DFT results

formula, case, method, remark, atomic spin population (Voronoi partitioning) [electrons], net p-electron spin within the atom's projector augmented-wave sphere [electrons], d-orbital spin population in the atom's PAW sphere [electrons]
ferroelectric orthorhombic HfO2, "aluminum–silicon complex (Al_{Hf}–Si_{Hf}), charge 0, spin 1/2, about C1 symmetry, nucleus: Si with 4 O at 1.64 to 1.67 Å, part of the defect, 2.82 Å from the atom with the most spin", HSE06 hybrid DFT, "a lower, rearranged state exists; the electron may be partly the host's own", -0.004, -0.001, -0.001